DFT results

When the La₄Ra₃O₉ (10-1) surface [No. 9] is calculated with r²SCAN, the surface energy is 0.71 J/m². When the MgSr₂Ge₂O₇ (001) surface [No. 113] is calculated with r²SCAN, the surface energy is 1.05 J/m². When the Hf₅Y₃N₈ (01-12) surface [No. 166] is calculated with r²SCAN, the surface energy is 1.47 J/m². We ran r²SCAN on the IrScSr₂O₆ (11-1) surface [No. 12] (remark: perhaps lowered by a distortion) and found that its surface energy is 1.41 J/m². When the LaBa₃O₄ (01-18) surface [No. 166] is calculated with r²SCAN, the surface energy is 0.44 J/m². We ran r²SCAN on the Sn₁₅HfO₃₂ (211) surface [No. 69] and found that its surface energy is 1.72 J/m². When the (100) surface of NaGaCl4 [P212121] is calculated with r²SCAN (remark: perhaps lowered by a distortion), the surface energy is 0.12 J/m². When the AgCu₂Pd₂Y (013) surface [No. 44] is calculated with r²SCAN, the surface energy is 1.55 J/m². When the ordered PbTe₀.₅Se₀.₅ (10-14) surface [No. 166] is calculated with r²SCAN, the surface energy is 0.23 J/m². We ran r²SCAN on the SnNiDy (210) surface [No. 62] (ISPIN = 1) and found that its surface energy is 1.31 J/m². We ran r2SCAN+rVV10 on the Sn₂MgAs₂ (0001) surface [No. 166] and found that its surface energy is 0.37 J/m². When the Ga₂CuBa₃ (130) surface [No. 15] is calculated with PBEsol, the surface energy is 0.54 J/m².